Computed values

Task: estimate the rev-vdW-DF2//r²SCAN+rVV10 result for bis(ethylcyclopentadienyl)ruthenium adsorbed on a full inhibitor layer of butanal (bound by butanal → C4H7O* + ½ H2; 3.8 per nm²) on pristine Ru(0001) (A = 1.57 nm² per cell) (remark: not checked against measurements).
Answer: molecular ΔE$_{ads}$ (negative for binding) -0.70 eV

Q: What does RPBE give for Ni substituting for W at the Σ9 (114)[1-10] symmetric tilt grain boundary in bcc W (coverage of 1 Ni per 0.21 nm² of grain boundary, strained in tension perpendicular to the boundary at 0 K without Poisson contraction, 34-site bicrystal supercell with a smallest lateral dimension of 4.5 Å and boundaries separated by 13 Å) (remark: not checked against measurements; usually a few % past an instability)?
A: The ideal tensile strength (maximum normal stress) is 26.5 GPa.

Q: What does optB88-vdW//rev-vdW-DF2 give for the reaction Sc(CH3NC(CH3)NCH2)* → Sc* + CH3NC(CH3)NCH2* on Sc/Si-terminated ScSi(010) (axes c < a < b) (remark: this method puts whole depositions too far uphill; the program warned about an electronic state)?
A: The ΔE$_r$ (each adsorbed species calculated separately) is 1.31 eV.

Q: What does r2SCAN give for an O atom (neighbours Zn at 1.90 Å (which has 3 O), Zn at 1.95 Å (4 O), In at 2.08 Å (5 O); 2.34 Å from the defect) at interstitial H (charge 0; as H on metal; nearest metals Zn at 1.7 Å, Zn at 1.9 Å, In at 2.1 Å, In at 2.7 Å and Zn at 3.1 Å) in amorphous oxide of In and Zn in the atomic ratio 1:3 (remark: a learned potential made the glass; the structure isn't a minimum in HSE06; this form is never the stable one in HSE06)?
A: The s-orbital spin population in the atom's PAW sphere is 0.003 electrons and the atomic p spin population (PAW sphere) is 0.092 electrons.

Q: What does r2SCAN give for 1T-HfTe2 (P-3m1) (r2SCAN structure) (remark: without dispersion, so weakly bound layers or chains may lie too far apart; its Fermi surface is small, so slight doping could change this greatly; it has a gap, or nearly one, in some functional, so may be no metal; the lattice has imaginary phonons at 295 K in one or more functionals)?
A: The average Fermi velocity is 3.23 ×10⁵ m/s.

Q: What does r2SCAN give for Si on the Hf site complexed with a H interstitial defect in hafnon (hafnium silicate) (charge -1, C1 symmetry, atom: the defect's H, with 1 Si as neighbours)?
A: The maximum eigenvalue of the atom's 3×3 on-site Hessian block (all other atoms frozen) is 26.7 eV/Å², the on-site force constant along the intermediate principal axis (all other atoms fixed) is 2.96 eV/Å², the smallest eigenvalue of the on-site force-constant matrix with all other atoms held fixed is 2.70 eV/Å² and the H − D isotopic difference in harmonic zero-point vibrational energy (ZPVE) is 79 meV.

Task: estimate the PBE0-D3(BJ) result for the gas-phase reaction Cu(Me-amd) → CuH + CH3NC(CH3)NCH2 (Me-amd: N,N'-dimethylacetamidinate) (remark: not checked against measurements).
Answer: ΔH_298K of reaction 168.4 kJ mol⁻¹ and ΔS$_{rxn}$ (298 K, 1 bar) 147 J/(mol K)

Task: estimate the r²SCAN + harmonic transition-state theory result for a Ga dangling bond (backed by three N) near the interface of Al2O3 on Al0.25Ga0.75N(0001) (0.9 Å into the Al0.25Ga0.75N from interface 1, the Ga face, (0001), of Al0.25Ga0.75N against Al2O3, total charge +1, reaction: Ga-H + H on an anion → bare Ga + H2) (remark: one path at one site in one model; only H's modes are counted; no tunnelling; not checked against measurements).
Answer: reverse-rate isotope ratio, H over D, at T = 125 °C 1.9 and reverse-rate isotope ratio, H over D, at T = 400 °C 1.9